Calculated properties

Ni-for-Se substitution in a freestanding 1T-phase PtSe$_2$ monolayer | rev-vdW-DF2 (remark: depends on the cell's size; not checked against measurements) | formation energy when neutral (from fcc Ni and solid Se) 1.95 eV
B on S's site in free-standing monolayer 2H-MoS2 | HSE06 (remark: a lower bound, as the guest's own compounds aren't counted; not checked against measurements) | formation energy E$_f$ of the neutral defect in the Mo-rich limit, relative to alpha-B 2.65 eV | formation energy E$_f$ of the neutral defect in the S-rich limit, relative to alpha-B 4.11 eV
S on Hf's site in free-standing monolayer 1T-HfS2 | HSE06 (remark: not checked against measurements) | formation energy when neutral (from α-S and hcp Hf) 7.19 eV | formation energy of the neutral defect under Hf-rich conditions 9.84 eV | formation energy of the neutral defect under S-rich conditions 1.87 eV
Ga-for-Sn substitution in a freestanding 1T-phase SnS$_2$ monolayer | rev-vdW-DF2 (remark: its spin or shape changed in this method; a lower bound, as the guest's own compounds aren't counted; not checked against measurements) | E$_{form}$ (neutral, Sn-rich, solid Ga reservoir) 1.00 eV | E$_{form}$ (neutral, S-rich, solid Ga reservoir) -0.11 eV
substitutional V on the Mo site in freestanding monolayer 2H-MoTe$_2$ | rev-vdW-DF2 (remark: not checked against measurements) | E$_f$ (q = 0) relative to bcc V and bcc Mo 0.12 eV
La_W defect in a free-standing 2H-WSe$_2$ monolayer | HSE06 (remark: a lower bound, as the guest's own compounds aren't counted; not checked against measurements) | formation energy when neutral (W-rich, with La from double-hcp La) 1.28 eV | formation energy when neutral (Se-rich, with La from double-hcp La) -0.66 eV
Al adatom on a freestanding 2H-MoSe$_2$ monolayer | r²SCAN+rVV10 (remark: depends on the cell's size; not checked against measurements) | formation energy of the neutral defect relative to bulk fcc Al 2.30 eV
atomic gold adsorbed on a freestanding buckled honeycomb monolayer of antimony | HSE06 (remark: depends on the cell's size; not checked against measurements) | formation energy of the neutral defect relative to bulk fcc Au 1.39 eV
Cl on S's site beside Cl on S's site in the same plane in free-standing monolayer 2H-WS2 | HSE06 (remark: not checked against measurements) | E$_{form}$ (neutral) relative to the isolated Cl$_2$ molecule and α-S 3.35 eV
B-site Ta substitutional in a freestanding hexagonal BN sheet | HSE06 (remark: depends on the cell's size; a lower bound, as the guest's own compounds aren't counted; not checked against measurements) | defect formation energy in the neutral charge state, B-rich limit, bulk bcc Ta as the Ta reservoir 6.43 eV | defect formation energy in the neutral charge state, N-rich limit, bulk bcc Ta as the Ta reservoir 3.76 eV
a vacancy of S beside a vacancy of S in the same plane in free-standing monolayer 1T-ZrS2 | HSE06 (remark: depends on the cell's size; not checked against measurements) | neutral-defect formation energy with μ_S from α-S 6.94 eV | formation energy of the neutral defect under Zr-rich conditions 1.65 eV | formation energy of the neutral defect under S-rich conditions 6.94 eV